## tetragonal NbPd15Sn4 (P4/mmm, No. 123)
r²SCAN results
free-carrier plasma energy without interband screening: 1.97 eV
unscreened plasma energy (minimum over polarisation directions): 1.36 eV
−Re(ε)/Im(ε) at a wavelength of 633 nm: 0.19
solar absorptance of an opaque sample: 36 %
visible light transmittance of a 10 nm film: 15 %
width of the hyperbolic frequency range: 0.00 eV

## Sc5Ag4Zn (P4/mmm)
r²SCAN results
formation energy from the elements: -0.29 eV/atom

## monoclinic FrAt2 (C2/m, No. 12)
r2SCAN+rVV10 results
astatine 6p occupation number per atom: 5.4
VBM-referenced center of mass of the occupied At 6p partial DOS: -1.60 eV

## monoclinic K2VCl4F2 (C2/m, No. 12)
HSE results
max. abs. magnetic moment per V atom (within atomic spheres): 0.75 μ_B

## monoclinic Na3HgF7 (Cm, No. 8)
HSE results
theoretical E_g: 0.87 eV

## MgTiSiO5 (Cc)
r²SCAN results
conduction-band effective mass at 10° from the c axis: 1.4 m₀
m_e* at 10° from the (100) plane normal: 8.0 m₀
electron m* (∥ b): 9.4 m₀

## La2GeSi (Amm2)
r²SCAN results
density of states at the Fermi level: 0.67 per eV per atom

## monoclinic Y2Ga3Si2 (C2/m, No. 12)
r²SCAN results
interband part of Im ε(ω) at a photon energy of 0.5 eV: 46
interband part of Im ε(ω) at a photon energy of 0.75 eV: 40
interband part of Im ε(ω) at a photon energy of 1 eV: 46
interband part of Im ε(ω) at a photon energy of 1.25 eV: 43
interband part of Im ε(ω) at a photon energy of 1.5 eV: 38
interband part of Im ε(ω) at a photon energy of 2 eV: 30

## L21 Rh2HfAl
r²SCAN results
μ_0M: 0.055 T
electron spin polarisation at ε_F: 12 %

## monoclinic CaYAl3O7 (P2_1, No. 4)
r²SCAN results
shortest Al–O bond length: 1.73 Å
shortest Y–O bond length: 2.28 Å
shortest Ca–O bond length: 2.36 Å

## orthorhombic SrAu10Ge2 (Fmmm, No. 69)
r²SCAN results
resistivity–mean free path product along the worst axis: 20.9 ×10⁻¹⁶ Ω m²

## YCrSe3 (Pnma)
r²SCAN results
theoretical E_g: 0.47 eV